Calculated properties

PET-MAD-S 1.6 (machine-learned potential) predicts that Ge2Sn4SiC [Amm2, no. 38] (+0.8% strain applied along the [100] axis) (remark: without LO-TO splitting) has a highest optical phonon frequency at Γ of 519 cm-1. r²SCAN-L predicts that Cu2GeS2Te [Imm2, no. 44] (+2% strain applied along the [010] axis) has an energy relative to the unstrained structure of 0.915 meV per atom and a σ_uniaxial (tensile > 0) of 1.714 GPa. MS0 predicts that gamma-TeO2 (-1.2% strain applied along the [100] axis) has an energy relative to the unstrained structure of 0.502 meV per atom and a σ_uniaxial (tensile > 0) of -0.627 GPa. MACE-MPA-0 (machine-learned potential) predicts that Tl2MgCaBr3Cl3 [P1, no. 1] (remark: doubtful: the cells may differ in a second way, such as a distortion that only some of them made, so their differences needn't come from the stated change) has an average volume per atom of 30 Å³ per atom. r2SCAN predicts that Ir4EuSrGe4 [Cmmm, no. 65] (remark: without LO-TO splitting) has a highest optical phonon frequency at Γ of 252 cm-1. r2SCAN gives BaSi [Cmcm, no. 63] a density of electronic states g(E) within roughly 0.2 eV on either side of the Fermi level of 0.247 states/eV per atom. LDA predicts that ZnMnHg2S2Se2 [P1, no. 1] (under biaxial strain of -1.5% in the (001) plane) has a magnetic moment of 0.0 μ_B/atom. OFR2 gives AgNi4Nd [F-43m, no. 216] an average volume per atom of 14 Å³ per atom. SevenNet-l3i5 (machine-learned potential) gives LaY4Ta2O12 [Cm] an average volume per atom of 14 Å³ per atom. PET-OMat-S (machine-learned potential) gives MgPb5SSe5 [P2/m] (+1.5% biaxial strain in the (001) plane) (remark: without LO-TO splitting) a highest optical phonon frequency at Γ of 193 cm-1. r2SCAN predicts that AuFe4Zr [F-43m, no. 216] (remark: without LO-TO splitting) has a highest optical phonon frequency at Γ of 356 cm-1. PBEsol predicts that ZnHg4S4Se [R3m, no. 160] has an average volume per atom of 25 Å³ per atom.